First-principles data

| formula | symmetry | method | lattice parameter a [Å] | length of lattice vector c [Å] | crystal density [g/cm3] | mean nearest-neighbour distance [Å] |
|---|---|---|---|---|---|---|
| ordered YHf1.5Ti0.5Rh3 | I4mm, no. 107 | r2SCAN meta-GGA | 4.524 | 20.90 | 10.70 | 2.764 |